Calculated properties

AM05 predicts that monoclinic yttrium scandium aluminum oxide (Y4ScAlO9) (P21/c) (remark: doubtful: it includes the strain energy of another functional's geometry) has an energy of mixing from Y4Al2O9 and Y4Sc2O9 in the P21/c structure of 16.91 meV/atom.